Simulation summary

According to r2SCAN+rVV10 on rev-vdW-DF2 geometries, an ordered monolayer of the amine C8H19N (R-NH2 → RNH2*, R = octyl) on clean rhodium (111) surface (surface density 4.02 molecules per nm², 1 in each cell) (remark: this kind of calculation missed its lab check; such changes were mostly too negative) has a change in work function on coating of -2.90 eV. According to r2SCAN+rVV10 on rev-vdW-DF2 geometries, an ordered monolayer of the alkyne C12H5F17 (R-C≡CH → RCC* + ½ H2, R = 1H,1H,2H,2H-perfluorodecyl) on clean platinum (111) surface (surface density 3.75 molecules per nm², 1 in each cell) (remark: this kind of calculation missed its lab check; such changes were mostly too negative) has a change in work function on coating of -0.52 eV. At the r2SCAN+rVV10 on rev-vdW-DF2 geometries level, an ordered monolayer of the thiol C18H38S (R-SH → RS* + ½ H2, R = octadecyl) on clean aluminum (111) surface (surface density 4.84 molecules per nm², 1 in each cell) (remark: this kind of calculation missed its lab check; such changes were mostly too negative; a thicker slab binds a little more weakly) shows a change in work function on coating of -0.93 eV. At the r2SCAN+rVV10 on rev-vdW-DF2 geometries level, an ordered monolayer of the phosphonic acid C18H39O3P (R-PO(OH)2 → RPO3* + H2, R = octadecyl) on clean nickel (111) surface (surface density 3.85 molecules per nm², 1 in each cell) (remark: this kind of calculation missed its lab check; such changes were mostly too negative) shows a change in work function on coating of -0.33 eV.